hexagonal Pd1 Se2 Zr6 (P-62m, #189) by HSE06 (remark: doubtful: it includes the strain energy of another functional's geometry) → formation energy -0.84 eV/atom